Calculated properties

abstraction SiH<sub>2</sub>I<sub>2</sub>(g) + Br(g) → SiHI<sub>2</sub>(g) + HBr(g) by transition-state theory with Eckart tunneling on ωB97M-V//ωB97X-D3(BJ) (remark: overstated, as the saddle lies below the reactants) => log10 of the reaction probability per collision (100 °C, high-pressure limit) -2.2, log10 of the reaction probability per collision (200 °C, high-pressure limit) -2.2, log10 of the reaction probability per collision (300 °C, high-pressure limit) -2.1, log10 of the reaction probability per collision (400 °C, high-pressure limit) -2.0
gas-phase silyl group transfer between PtCl2(CO)2 and Si2Cl6 producing Pt(SiCl3)Cl(CO)2 and SiCl4 by transition-state theory with Eckart tunneling on ωB97M-V//ωB97X-D3(BJ) (remark: not checked against measurements) => log10 of the reaction probability per collision (100 °C, high-pressure limit) -32.7, log10 of the reaction probability per collision (200 °C, high-pressure limit) -27.2, log10 of the reaction probability per collision (300 °C, high-pressure limit) -23.5, log10 of the reaction probability per collision (400 °C, high-pressure limit) -21.0
gas-phase formation of IrI(CO)3 and HCl from IrCl(CO)3 and HI by protonolysis by transition-state theory with Eckart tunneling on ωB97M-V//ωB97X-D3(BJ) (remark: this method missed its lab check on rates) => log10 of the reaction probability per collision (100 °C, high-pressure limit) -7.9, log10 of the reaction probability per collision (200 °C, high-pressure limit) -7.1, log10 of the reaction probability per collision (300 °C, high-pressure limit) -6.5, log10 of the reaction probability per collision (400 °C, high-pressure limit) -6.1
the gas-phase protolysis SiF4 + CH3SH → SiF3SCH3 + HF by transition-state theory with Eckart tunneling on ωB97M-V//ωB97X-D3(BJ) (remark: this method missed its lab check on rates) => log10 of the reaction probability per collision (100 °C, high-pressure limit) -25.5, log10 of the reaction probability per collision (200 °C, high-pressure limit) -21.1, log10 of the reaction probability per collision (300 °C, high-pressure limit) -18.2, log10 of the reaction probability per collision (400 °C, high-pressure limit) -16.1
gas-phase ligand exchange AlH(CH3)2 + Si(CH3)3(N(CH3)2) → Al(N(CH3)2)(CH3)2 + SiH(CH3)3 by transition-state theory with Eckart tunneling on ωB97M-V//ωB97X-D3(BJ) (remark: not checked against measurements; overstated, as the saddle lies below the reactants) => log10 of the reaction probability per collision (100 °C, high-pressure limit) -6.6, log10 of the reaction probability per collision (200 °C, high-pressure limit) -6.8, log10 of the reaction probability per collision (300 °C, high-pressure limit) -6.8, log10 of the reaction probability per collision (400 °C, high-pressure limit) -6.9
abstraction Al(CH<sub>3</sub>)<sub>2</sub>Cl(g) + O(g) → Al(CH<sub>2</sub>)(CH<sub>3</sub>)Cl(g) + OH(g) by transition-state theory with Eckart tunneling on ωB97M-V//ωB97X-D3(BJ) (remark: in ωB97M-V at 300 °C it's limited by collisions, so only an upper bound; overstated, as the saddle lies below the reactants; the pair may be trapped as a complex) => log10 of the reaction probability per collision (100 °C, high-pressure limit) 0.0, log10 of the reaction probability per collision (200 °C, high-pressure limit) 0.0, log10 of the reaction probability per collision (300 °C, high-pressure limit) 0.0, log10 of the reaction probability per collision (400 °C, high-pressure limit) 0.0
gas-phase ligand exchange Rh(Me-amd)(CO)2 + Si2H6 → RhH(CO)2 + CH3NC(CH3)N(CH3)SiH2SiH3, Me-amd: N,N'-dimethylacetamidinate by transition-state theory with Eckart tunneling on ωB97M-V//ωB97X-D3(BJ) (remark: not checked against measurements) => log10 of the reaction probability per collision (100 °C, high-pressure limit) -11.6, log10 of the reaction probability per collision (200 °C, high-pressure limit) -10.4, log10 of the reaction probability per collision (300 °C, high-pressure limit) -9.6, log10 of the reaction probability per collision (400 °C, high-pressure limit) -9.0
gas-phase abstraction Ti(CH3)2Cp2 + NH2 → Ti(CH2)(CH3)Cp2 + NH3 by transition-state theory with Eckart tunneling on ωB97M-V//ωB97X-D3(BJ) (remark: not checked against measurements) => log10 of the reaction probability per collision (100 °C, high-pressure limit) -6.3, log10 of the reaction probability per collision (200 °C, high-pressure limit) -5.9, log10 of the reaction probability per collision (300 °C, high-pressure limit) -5.6, log10 of the reaction probability per collision (400 °C, high-pressure limit) -5.4
the gas-phase protolysis SiH(N(CH3)2)3 + CH3OH → SiH(N(CH3)2)2(OCH3) + HN(CH3)2 by transition-state theory with Eckart tunneling on ωB97M-V//ωB97X-D3(BJ) (remark: this method missed its lab check on rates) => log10 of the reaction probability per collision (100 °C, high-pressure limit) -14.5, log10 of the reaction probability per collision (200 °C, high-pressure limit) -12.7, log10 of the reaction probability per collision (300 °C, high-pressure limit) -11.5, log10 of the reaction probability per collision (400 °C, high-pressure limit) -10.6
O-transfer channel of the gas-phase RuCl2(CO)2 + N2O reaction leading to RuOCl2(CO)2 + N2 by transition-state theory with Eckart tunneling on ωB97M-V//ωB97X-D3(BJ) (remark: this method missed its lab check on rates; a far lower saddle may exist) => log10 of the reaction probability per collision (100 °C, high-pressure limit) -17.0, log10 of the reaction probability per collision (200 °C, high-pressure limit) -14.2, log10 of the reaction probability per collision (300 °C, high-pressure limit) -12.4, log10 of the reaction probability per collision (400 °C, high-pressure limit) -11.0
gas-phase abstraction Ni(Me-amd)2 + H → Ni(CH3NC(CH2)NCH3)(Me-amd) + H2, Me-amd: N,N'-dimethylacetamidinate by transition-state theory with Eckart tunneling on ωB97M-V//ωB97X-D3(BJ) (remark: not checked against measurements) => log10 of the reaction probability per collision (100 °C, high-pressure limit) -6.4, log10 of the reaction probability per collision (200 °C, high-pressure limit) -5.6, log10 of the reaction probability per collision (300 °C, high-pressure limit) -5.0, log10 of the reaction probability per collision (400 °C, high-pressure limit) -4.6
gas-phase ligand exchange Al(CH3)2Cl + Si(CH3)3(N(CH3)2) → Al(N(CH3)2)(CH3)2 + SiCl(CH3)3 by transition-state theory with Eckart tunneling on ωB97M-V//ωB97X-D3(BJ) (remark: not checked against measurements) => log10 of the reaction probability per collision (100 °C, high-pressure limit) -12.5, log10 of the reaction probability per collision (200 °C, high-pressure limit) -11.5, log10 of the reaction probability per collision (300 °C, high-pressure limit) -10.8, log10 of the reaction probability per collision (400 °C, high-pressure limit) -10.2